Calculated properties

CH3CCH adsorbed on the Ru(0001) surface; rev-vdW-DF2; minimum bond length from adsorbed-species carbon to surface ruthenium 2.13 Å; intra-adsorbate C–H bond length 1.10 Å; largest C-C bond length inside the adsorbate 1.51 Å